Computed values

crystal	space group	case	functional	remark	result
methylated a-SiO2 (SiOCH model) with 2.8 Si-CH3 and 1.4 OH per nm²	-	reaction Ru(tmm)(CO)3 → Ru(tmm)(CO)2* + CO (Ru(tmm)(CO)3 = tricarbonyl(trimethylenemethane)ruthenium) at a full inhibitor layer of octylphosphonic acid (bound by OctPO3H2 + OH* → PC8H18O3* + H2O; 0.7 per nm²), at a gas pressure of 10 Pa, in a 1.45 nm² simulation cell	transition-state theory on ωB97M-V//r²SCAN+rVV10	not checked against measurements; a spectator ligand has slipped on or left its metal; from a constrained structure, not a true saddle; one patch of a glass that a learned potential made; the constraint may raise the top; the slab may have a lower form; the true top may be higher; with estimated vibrations	log10 of the net turnover frequency in s⁻¹ at 150 °C, neglecting competing reactions -18.9; log10 of the net turnover frequency in s⁻¹ at 250 °C, neglecting competing reactions -15.4; log10 of the net turnover frequency in s⁻¹ at 350 °C, neglecting competing reactions -13.0
free-standing (101) slab of tetragonal (P42/nmc) HfO2 with 5 cation layers	-	Miller indices referred to a 3.6 × 3.6 × 5.2 Å cell, 1 H2O adsorbed per 45 Å² surface cell on each side	r²SCAN on r²SCAN+rVV10 geometries	not checked against measurements; sensitive to the arrangement of H	magnitude of the vacuum-level step across the film 0.02 eV
gaseous Zr(MeCp)Me	-	name: methyl(methylcyclopentadienyl)zirconium	PBE0-D3(BJ)//ωB97X-D3(BJ)	not checked against measurements; a ground state's spin is unsure	adiabatic electron affinity EA_ad 0.49 eV; anion VDE 0.56 eV
aqueous SiH(SiH3)2-SiH3 + H2O reaction assisted by HF (Si–Si cleavage in a cluster model of silicon)	-	direct reaction in 1 M etchant without forming an adduct, 3 extra explicit solvent waters	DLPNO-CCSD(T)/CBS//B3LYP-D4 plus ωB97M-V/SMD solvation	this method missed its lab check; the change with temperature is unreliable	decadic logarithm of the Eyring–Polanyi rate per bond in s⁻¹ at 80 °C with etchant at 1 mol dm⁻³ -14.6
molybdenum	Im-3m	free-standing 1.1 nm thick (100) film, 7 atomic layers thick, top surface covered by an ordered chlorine overlayer at 10.1 atoms nm⁻², T = 300 K, current ∥ [011]	PBEsol on rescaled r²SCAN geometries	not checked against measurements; the adsorbed atoms are so close that they probably repel and overlap; for the clean film: functionals differ widely on its moments	ballistic conductance normalised by that of the bare film for the same transport direction 0.786
cobalt disilicide	Fm-3m	Ni(Co) center, rich limits from the elemental reference phases or the onset of spontaneous vacancy formation, neglecting secondary compound phases	PBEsol on r²SCAN geometries	not checked against measurements	dissolution energy of Ni from bulk Ni (Co-rich) 0.00 eV; dissolution energy of Ni from bulk Ni (Si-rich) -1.73 eV
InGaZnO4 in a low-density amorphous state at 4.75 g/cm³	-	O atom (bonded to 1 In, 1 Ga and 1 Zn; 2.90 Å from the defect) at an O vacancy holding two H (charge +2; as one H on metal and a hydroxyl; the missing O was bonded to 2 In and 1 Ga; nearest metals Ga at 1.7 Å, In at 2.0 Å, In at 2.3 Å, In at 3.6 Å and Zn at 4.6 Å)	r²SCAN	not checked against measurements; a learned potential made the glass; without the cell's charged background, about 0.2 eV higher per unit of positive charge; with the core hole its sign may differ	O 1s binding energy shift in the initial-state approximation, relative to the O mean in the pristine film -0.44 eV; change in the atom's initial-state O 1s binding energy on introducing the defect 0.11 eV
the aqueous cleavage of the Ge-Si bond of GeH2(SiH3)-SiH3 (a cluster model of SiGe) by F⁻ with NH4⁺	-	3 further explicit waters, etchant at 1 mol/L, its parts already together, direct path with no adduct	PBE0-D3(BJ)/SMD//B3LYP-D4	this method missed its lab check	complexation free energy at 25 °C (reactant complex minus separated reactants) 28.6 kJ/mol; Gibbs energy of the first transition state relative to the separated reactants (Ge-F forms, Ge-O forms and Ge-Si breaks, 25 °C) 175.8 kJ/mol; G_rel of the intermediate after bond scission and attachment of a new group to the center (25 °C, reference: separated reactants) 174.9 kJ/mol; TS2 free energy referenced to the free reactants (H-transfer step, T = 25 °C) 172.8 kJ/mol; free energy of the product complex with respect to the isolated reactants at 25 °C 73.3 kJ/mol